Calculated properties

formula, system, method, remark, core-level Y 3d5/2 binding-energy shift (relative to the substrate's own line) [eV], initial-state part of the Y 3d5/2 shift (relative to the substrate's own line) [eV], final-state (screening) part of the Y 3d5/2 shift (relative to the substrate's own line) [eV]
"hydroxylated bixbyite Y2O3(111), with 3.1 bridging OH per nm²", "surface Y atom (bonded to 5 O, and to O of the adsorbate; 1.5 Å below the adsorbate-free surface's top heavy atom; one of 2 alike) beside reacted hexafluoroacetylacetone (enol) (split into C5HF6O2 (on Y) and H (on O)), coverage 0.52 per nm²", r²SCAN ΔSCF on r²SCAN+rVV10 geometries, "its lab check passed, but had no case like this; other products may be lower; less sure for a transition metal in a compound", 0.33, 0.32, 0.01